formula; symmetry; method; calculated minimum direct band gap [eV]
Be8BCl3F16; P2; hybrid DFT (HSE06); 6.42